Calculated properties

PBEsol+SOC predicts that Co replacing vanadium (Co_V) in β-V2Zn2O7 (C2/m, no. 12) (16.7% Co) has a net spin moment of the cell of 3.973 μB, a largest spin moment on one atom of 2.292 μB and a largest orbital moment on one atom, in size of 0.034 μB.
HSE gives Sr replacing K (Sr_K) (8-fold site) in K2P3 (Fddd, no. 70) (1 in 16) (remark: doubtful) a net spin moment of the cell of 0.000 μB and a largest spin moment on one atom of 0.000 μB.
MS-PBEl predicts that Sr replacing Bi (Sr_Bi) in rhombohedral FeBiO3 (R3c, no. 161) (1 in 8) has a net spin moment of the cell of 3.003 μB and a largest spin moment on one atom of 3.910 μB.
r²SCAN gives Cl substituting for O (site 1 of 9) in La4LuScO9 (Cm) (1 in 18) a net spin moment of the cell of 1 μB.
GGA-PBEsol predicts that Hf replacing Cu (Hf_Cu) in CuBC4N4 (P-43m, no. 215) (1 in 4) has a net spin moment of the cell of 1 μB and a largest spin moment on one atom of 0.179 μB.
GGA-PBEsol gives Sr substituting for Y in perovskite YGaO3 (Pnma) (1 in 8) a net spin moment of the cell of 1 μB and a largest spin moment on one atom of 0.142 μB.
LDA predicts that B substituting for Si (site 2 of 3) in TiSi3O8 (P3) (1 in 9) has a net spin moment of the cell of 1 μB and a largest spin moment on one atom of 0.188 μB.
GGA-PBEsol gives Si replacing Sb (Si_Sb) in AuNa2Rb3Sb2 (R-3m, no. 166) (1 in 8) (remark: doubtful) a net spin moment of the cell of 0.500 μB and a largest spin moment on one atom of 0.103 μB.
r²SCAN gives Bi replacing S (Bi_S) (site 7 of 8) in ZnS (P3m1, no. 156) (1 in 24) (remark: doubtful: the moment doesn't fit the electron count, so bands are partly filled on this k-mesh) a net spin moment of the cell of 0.750 μB and a largest spin moment on one atom of 0.226 μB.
HSE12s gives Ag replacing vanadium (Ag_V) (site 3 of 3) in V5S8 (C2/m, no. 12) (1 in 10) a net spin moment of the cell of 14 μB and a largest spin moment on one atom of 1.904 μB.
r2SCAN+D3(BJ) gives vanadium replacing Zr in PdZrSi (Pnma, no. 62) (1 in 8) a net spin moment of the cell of 0.942 μB and a largest spin moment on one atom of 1.576 μB.
HSE gives a neutral I vacancy (site 2 of 2) in InGeI3 (Cmcm) (30-atom cell) (remark: doubtful) a net spin moment of the cell of 0.500 μB and a largest spin moment on one atom of 0.051 μB.